Computed values

unsupported w-AlN(101̄0) film (P6_3mc, 3 cation layers), adsorbate-free / HSE06 on r2SCAN+rVV10 geometries (remark: not checked against measurements; it may have no barrier to the lower form; only metastable; the k-mesh can miss a band edge) / χ (bulk CBM, two-surface average) 1.12 eV
layered hexagonal phase of Ga₀.₇₅Sc₀.₂₅N with a lutetium cation fraction of 4.17%, constrained to stay flat, 0 GPa, Ga₃₄Sc₁₂Lu₂N₄₈ quasirandom supercell, single configuration / HSE06 on r2SCAN+rVV10 geometries (remark: not checked against measurements) / VBM relative to wurtzite, aligned at the anions 0.86 eV / lowest unoccupied level relative to that of the wurtzite phase, aligned at the anions -0.11 eV
4H-SiC [P6₃mc], missing Si atom paired with a substitutional O impurity at the C site (VSi–OC), 4H polytype, charge 0, spin 1, on the hexagonal site of C and the quasi-cubic site of Si, about Cs symmetry, nucleus: Si with 4 C at 1.82 to 1.90 Å, 1.82 Å from the atom with the most spin, mean of 2 alike, the higher in isotropic coupling's size of 2 such / DD-PBE0 on HSE06 geometries (remark: the isotropic part lacks core polarization) / isotropic HFCC of ²⁹Si 13.0 MHz / anisotropic part b of the silicon-29 hyperfine interaction (where A∥ = a + 2b) 0.10 MHz
an adatom of Ti on free-standing monolayer arsenene (buckled honeycomb) / rev-vdW-DF2 (remark: depends on the cell's size; such values missed their lab check) / (+/0) charge transition level above the VBM -0.01 eV / (+/0) charge transition level below the CBM 1.57 eV / position of the +1/0 defect transition level relative to E_vac -5.50 eV
V_O+H complex in a-GaZnO with Ga:Zn = 2:1, averaged across sites, E_F at the CBM, relative to half the O₂ and half the H₂ energies / DD-PBE0 (remark: a learned potential made the glass; not checked against measurements) / formation energy in charge state +1 4.52 eV
the reaction CH2NH2* → CH2NH* + H* on Si-terminated tetragonal WSi2(112) / harmonic transition-state theory on optB88-vdW//rev-vdW-DF2 (remark: the same calculation in rev-vdW-DF2 missed its lab check on barriers) / log10 of the forward rate constant in s⁻¹ at 200 °C 3.7 / log10 of the forward rate constant in s⁻¹ at 300 °C 5.3 / log10 of the forward rate constant in s⁻¹ at 400 °C 6.4 / base-10 logarithm of the per-site reverse rate constant in s⁻¹ at 300 °C and unit coverages 1.0
amorphous In-Ga-Zn oxide (In:Ga:Zn = 4:2:3), O atom (bonded to 2 In, 1 Ga and 1 Zn at 1.85 to 2.21 Å), defect-free, quenched sample 5 / r²SCAN (remark: such values missed their lab check; a learned potential made the glass) / C_Q(¹⁷O) 2.49 MHz / quadrupolar asymmetry 0.77
zinc-blende GaAs, As self-interstitial (Asᵢ), lowest-energy configuration for each charge state / r²SCAN / relaxation volume in charge state +1 with the Fermi level at the valence band maximum 31.3 Å³ / relaxation volume in charge state +1 with the Fermi level at the conduction band minimum 49.0 Å³ / lowest (most negative or least positive) strain derivative of the formation energy among defect orientations, (001) biaxial tension, charge state +1, Fermi level at the valence band maximum -231 meV/% / biaxial strain coefficient of the defect formation energy ((001) plane, tensile positive), highest value over all orientations, charge state +1, Fermi energy at the valence-band edge -23 meV/% / rate of change of the formation energy with uniaxial-stress tensile strain along [110], q = +1, Fermi energy at the valence band edge, lowest value over orientations -121 meV/% / upper limit over orientations of the formation energy vs. tensile strain slope, uniaxial stress along [110], charge +1, Fermi energy at the valence band edge -6 meV/%
the gas-phase ion-pair formation e⁻ + Mo(allyl)(CO)2 → Mo(CO)2⁺ + allyl⁻ + e⁻ / PBE0-D3(BJ)//ωB97X-D3(BJ) (remark: not checked against measurements; a ground state's spin is unsure) / thermochemical onset at 0 K 9.59 eV
cassiterite (SnO₂), substitutional Hg impurity at the Sn site (HgSn), charge -2, atom: Sn with 6 O at 1.98 to 2.09 Å, 3.2 Å from the defect / r²SCAN / ground-state partial charge on tin from Bader analysis 2.58 e / Sn Bader charge variation ΔQ with respect to the perfect lattice 0.00 e
centrosymmetric orthorhombic (Pbcn) Hf₀.₅Zr₀.₅O₂ with Te dopants on 3.12% of the metal sites, 0 GPa, Zr₁₆Hf₁₅TeO₆₄ quasirandom supercell, single configuration / r2SCAN+rVV10 / average Bader charge per Te atom 2.50 e / average Bader charge per Hf atom 2.74 e / average Bader charge per Zr atom 2.70 e / average Bader charge per O atom -1.36 e
amorphous InGaZnO4 (cooled at 270 K/ps), In atom (with a share of the trapped electrons; neighbours O at 2.02, 2.09 and 2.29 Å; nearest metal Zn at 2.68 Å; 1.43 Å from the defect) at an O vacancy (charge 0; the missing O was bonded to 1 In and 3 Zn; nearest metals In at 1.4 Å, Zn at 1.7 Å, Zn at 2.1 Å, Zn at 2.4 Å and Ga at 3.7 Å) / r²SCAN (remark: not checked against measurements; a learned potential made the glass; with the core hole its sign may differ) / initial-state ΔBE(In 1s) vs. the In mean in the defect-free film 0.75 eV / initial-state ΔBE(In 1s) vs. the same atom without the defect 0.65 eV
aqueous-phase hydrolysis of the In-N linkage by water in the In(OH)₂(H₂O)-NH₂ cluster representing InN, hydrolysis in pure H₂O, 3 explicit waters in addition to the reactants / B3LYP-D4/C-PCM (remark: this method missed its lab check; the metal has fewer neighbors than in many solids, so may react far more easily than its film; the metal may hold too few waters; ωB97M-V's barriers on metals are below measured ones) / Gibbs free energy increase at 25 °C between the two points that define the ωB97M-V barrier 40.3 kJ/mol
Si(OH)₂⁺ + OH + 2e⁻ channel in electron ionization of gas-phase Si(OH)₃ / PBE0-D3(BJ)//ωB97X-D3(BJ) (remark: not checked against measurements) / thermochemical onset at 0 K 12.38 eV
tetragonal Zn₂SnO₄ [P4₁22], substitutional Ca impurity at the Sn site (CaSn) / DD-RSH-CAM (remark: a charge may not be stable; the host's gap may be too wide) / (+/0) charge transition level above the VBM 2.40 eV / (+/0) charge transition level below the CBM 2.37 eV / (0/-) charge transition level above the VBM 2.52 eV / (0/-) charge transition level below the CBM 2.26 eV / (-/2-) charge transition level above the VBM 2.58 eV / (-/2-) charge transition level below the CBM 2.20 eV
gas-phase dissociative ionization e⁻ + ZrCpCl → ZrCl⁺ + Cp + 2 e⁻ / B2GP-PLYP-D3(BJ)//ωB97X-D3(BJ) (remark: not checked against measurements) / thermochemical onset at 0 K 11.67 eV
the gas-phase ion-pair formation e⁻ + MoO2ClI → MoO2Cl⁺ + I⁻ + e⁻ / r2SCAN-D4//ωB97X-D3(BJ) (remark: not checked against measurements) / thermochemical onset at 0 K 9.24 eV
gas-phase dissociative electron attachment e⁻ + HfCpCl2 → HfCl2⁻ + Cp / PBE0-D3(BJ)//ωB97X-D3(BJ) (remark: not checked against measurements) / thermochemical onset at 0 K 3.41 eV
cyclo[CCCH₂CH₂CCHCH₂CH]* + O* → cyclo[CCCH₂CH₂CCCH₂CH]* + OH* on Ru(0001) / rev-vdW-DF2 / C–H distance in the transition state, breaking bond 1.44 Å / d(H–O) at the transition state for the incipient bond 1.26 Å / ν‡ (magnitude of the imaginary frequency, fixed slab) 1503 cm^-1 / Bader charge on the adsorbate in the transition state (net) -1.63 e / ΔE_ZPE‡ for the forward reaction -0.14 eV
single PtS₂ sheet on a polar monolayer Ga₂S₃ substrate of the α-In₂Se₃ structure type, 1×1 on 1×1 unit cells, mismatch taken up by the polar layer, its dipole directed away from PtS₂, which is on the side with sixfold coordination / r2SCAN+rVV10 (remark: not checked against measurements) / computed E_g 1.5 eV
amorphous HfO₂ surface with OH at an areal density of 6.7 nm⁻², C atom (in CH3O3S; bonded to 3 H and S) of reacted MeSO3H (split into CH3O3S (on Hf) and H (on O)), adsorbate coverage of 0.84 per nm² / PBEsol ΔSCF on r2SCAN+rVV10 geometries (remark: its lab check passed, but had no case like this; one small patch, and a learned potential made the glass; other products may be lower) / binding energy E_b of the carbon 1s level with respect to the vacuum level of the surface without adsorbates (calibrated to one measured line) 290.31 eV
amorphous Ga-Zn oxide (Ga:Zn = 1:2), O atom (bonded to 2 Ga and 1 Zn; 2.76 Å from the defect) at interstitial H (charge -1; as a hydroxyl; nearest metals Zn at 2.4 Å, Ga at 2.5 Å, Zn at 2.5 Å, Zn at 2.5 Å and Ga at 3.0 Å) / LAK on r2SCAN geometries (remark: such values missed their lab check; a learned potential made the glass; metals trap two of the electrons, and in HSE06 such forms are almost never as stable as charge +1) / C_Q(¹⁷O) 4.59 MHz
a free-standing (-101) film of 8 cation layers cut from monoclinic (P21/c) Hf0.5Zr0.5O2, Hf and Zr in alternate planes, with 1 × (3 O replaced by 2 N) on each face per 35 Å² cell / r2SCAN+rVV10 (remark: not checked against measurements) / abs. IP polar displacement, cations vs. anions, film center 0.059 Å / magnitude of the out-of-plane cation–anion polar displacement at the film center 0.000 Å
a-In-Ga-O (cation ratio In:Ga = 1:1), O atom (bonded to 2 In and 1 Ga; to 3 In and 1 Ga without the defect; 2.12 Å from the defect) at an O vacancy (charge +2; the missing O was bonded to 2 In and 1 Ga; nearest metals In at 2.1 Å, In at 2.7 Å, Ga at 3.0 Å, Ga at 3.1 Å and Ga at 3.2 Å) / LAK on r2SCAN geometries (remark: such values missed their lab check; a learned potential made the glass; includes a lasting rearrangement of the glass) / C_Q(¹⁷O) 4.34 MHz